Calculated properties

With LAK on r2SCAN geometries, we obtain for an In atom (bonded to 5 O; 3.56 Å from the defect) at interstitial H (charge -1; as H on metal; nearest metals Zn at 1.6 Å, Ga at 1.9 Å, Ga at 3.0 Å, Ga at 3.1 Å and Ga at 3.2 Å) in amorphous phase of In-Ga-Zn-O with 1:2:1 cation stoichiometry (remark: such values missed their lab check, which had only other elements; a learned potential made the glass; usually not the lowest form at this charge) a quadrupole coupling C_Q of ¹¹⁵In of 183 MHz. Calculations on the reaction HCOOH* → HCO* + OH* on Rh(111) precovered with 1.9 (MeCp) per nm² (surface cell area 1.57 nm²) with rev-vdW-DF2 (remark: this method missed its lab check on clean surfaces' barriers) yield an activation barrier from the adsorbed reactant of 0.35 eV and a reverse activation barrier from the separately adsorbed products of 0.55 eV. Calculations on the homogeneous gas reaction in which GaF3 and SiH(CH3)3 swap ligands to yield GaHF2 and SiF(CH3)3 with CCSD(T)//ωB97X-D3(BJ) (remark: not checked against measurements) yield a reaction enthalpy at 298 K of -99.6 kJ/mol. With rev-vdW-DF2, we obtain for the band of the antisymmetric C-H stretch of CH3 bonded to N (the highest in wavenumber of 3 such; one mode per cell) at the reacting site after the step Hf(NMe2)4 → Hf(NMe2)3* + NMe2* on clean Ir(111) surface (cell area 1.0 nm²) (remark: not checked against measurements; the product may have lower forms) an infrared intensity (per cell, field normal to the surface) of 0.3 km/mol. Calculations on the reaction HCOOH* → HCO* + OH* on Ru(10-15) precovered with 1.2 dmpd per nm² (1.69 nm² cell, dmpd: 2,4-dimethylpentadienyl) with r2SCAN+rVV10//rev-vdW-DF2 (remark: the same calculation in rev-vdW-DF2 missed its lab check on clean surfaces' barriers) yield an activation barrier from the adsorbed reactant of 0.49 eV and a reverse activation barrier from the separately adsorbed products of 1.70 eV. Calculations on [Ru(C2H3O2)3(H2O)3](aq) (octahedral, doublet, ligand bound by 3 carboxyl O; ligand, in any protonation state: acetate) with ωB97M-V/SMD//B3LYP-D4 with no outer waters yield an intrinsic atomic orbital charge on Ru of 1.35 e, a mean intrinsic atomic orbital charge per acetate ligand of -0.56 e, a mean intrinsic atomic orbital charge per water ligand of 0.11 e, an intrinsic atomic orbital charge on the most positive H of 0.431 e and a spin population on Ru of 0.92. With ωB97M-V/C-PCM//B3LYP-D4, we obtain for the aqueous oxidation of the Si-Si bond of SiH(OSiH3)(SiH3)-SiH3 (a cluster model of silicon's native oxide) by H2O2 with F⁻ (stepwise oxidation mechanism, with 3 additional explicit waters, etchant as a preformed complex at 1 M) (remark: this method missed its lab check; the change with temperature is unreliable) a log10 of the Eyring rate per bond in s⁻¹ (80 °C, 1 mol/L of preassociated etchant) of 0.7. Calculations on SiCl3CH3* → CH3* + SiCl3* on Si-terminated Mo5Si3(110) with harmonic transition-state theory on rev-vdW-DF2 (remark: this method missed its lab check on barriers; a lower path, on which other bonds change too, may exist; only an estimate, as no saddle converged) yield a log10 of the forward rate constant in s⁻¹ (200 °C) of -1.3, a log10 of the forward rate constant in s⁻¹ (300 °C) of 1.0, a log10 of the forward rate constant in s⁻¹ (400 °C) of 2.7, a log10 of the backward rate constant in s⁻¹ (300 °C, per site at unit coverages) of -3.9 and a log10 of the reaction probability per collision from the gas (300 °C) of -11.8. With RPBE//r2SCAN+rVV10, we obtain for the ligand transfer F* + SiCl4 → Cl* + SiFCl3, which hands Cl to a top In atom (originally bonded to 6 F; already with 2 Cl in place of as many F) on (01-12) surface of InF3 (1.17 nm² surface cell) (remark: not checked against measurements; other bonds change too) a reaction energy (from the separated reactants to the separated products) of -0.04 eV, a reaction energy (from the separated reactants to the adsorbed products, before desorption) of 0.00 eV and a desorption energy of the gaseous product of -0.04 eV. Calculations on a surface Cl atom (bonded to Al of the adsorbate; 0.6 Å above the adsorbate-free surface's top heavy atom) beside reacted AlMe2Cl (split into CH3AlCl2 (with Cl from the slab, on Cl) and CH3 (on Si)) on α-cristobalite SiO2(101) with 4.9 Cl per nm² (coverage 0.61 per nm²) with r2SCAN+rVV10 (remark: other products may be lower) yield a bond length Cl-Al (to the adsorbate) of 2.12 Å. With transition-state theory on PBEsol, we obtain for a single Na adatom on Pd(111) (remark: the same calculation in r2SCAN+rVV10 missed its lab check on barriers; only a scale, as the barrier is under 3 kT) a rate per path of hopping in the easiest direction (25 °C) of 6.2e+11 s⁻¹, a rate per path of hopping in the easiest direction (100 °C) of 7.1e+11 s⁻¹, a rate per path of hopping in the easiest direction (250 °C) of 8.5e+11 s⁻¹ and a rate per path of hopping in the easiest direction (400 °C) of 9.3e+11 s⁻¹. Calculations on gaseous Mg(O2CH)2 (name: bis(formato)magnesium) with G0W0@ωB97X-D3(BJ)//ωB97X-D3(BJ) yield a binding energy of occupied level 1 (counted from the highest, with levels of like energy grouped) of 12.0 eV. Calculations on a surface Mo atom (bonded to O, H and 10 Mo; 1.2 Å below the adsorbate-free surface's top heavy atom; one of 2 alike) beside reacted SiH2(NHtBu)2 (split into C8H21N2Si (on O) and H (on Mo)) on Mo(110)-(2×1)-O (θ = 1/2, 3-fold hollow sites) (areal coverage of 0.55 per square nanometer) with RPBE ΔSCF on r2SCAN+rVV10 geometries (remark: its lab check passed, but had no case like this; other products may be lower) yield a core-level Mo 3d5/2 binding energy (from the Fermi level, calibrated to one measured line) of 227.95 eV and a core-level Mo 3d5/2 binding-energy shift (relative to the substrate's own line) of 0.06 eV. Calculations on Ge-O bond breaking by H3PO4(aq) in GeO2 modeled as a Ge(OGeH3)(OH)2-OGeH3 cluster (3 added explicit waters, c(etchant) = 1 mol/L, along the associative path) with r2SCAN-D4/SMD//B3LYP-D4 (remark: this method missed its lab check; in ωB97M-V/SMD it lies below a neighboring minimum, so is no barrier from that side) yield a Gibbs energy of the first transition state relative to the separated reactants (Ge-O forms and H transfer, 25 °C) of 9.2 kJ/mol. Calculations on an Al dopant on a Ge site neighboring an Al dopant on a Ge site in rutile GeO2 (charge 0, spin 1, about Cs symmetry, nucleus: O with 2 Ge at 1.85 to 1.89 Å and 1 Al at 1.89 Å, 2.67 Å from the atom with the most spin, mean of 2 alike) with HSE06 hybrid DFT yield an isotropic ¹⁷O hyperfine coupling a of -1.83 MHz, an axial ¹⁷O hyperfine coupling b (A∥ = a + 2b) of -2.55 MHz, a quadrupole coupling eQVzz/h of ¹⁷O of 6.09 MHz, a field-gradient asymmetry η of 0.79, a net spin on the atom (in its Voronoi cell) of 0.034 electrons and a net s spin on the atom (in its PAW sphere) of 0.001 electrons. With r2SCAN on HSE06 geometries, we obtain for a Ti dopant on a Hf site neighboring an Y dopant on a Hf site in ordered Hf0.5Zr0.5O2 (Pc) (polar orthorhombic phase, Hf and Zr in alternate (001) planes, charge 0, spin 1/2, about C1 symmetry, nucleus: Zr with 7 O at 2.03 to 2.29 Å, 2.27 Å from the atom with the most spin) (remark: hardly checked against measurements for such a metal; a lower, rearranged state exists; the isotropic part lacks core polarization; in a test radical the isotropic part was over 25% off the all-electron value) an axial ⁹¹Zr hyperfine coupling b (A∥ = a + 2b) of -0.54 MHz.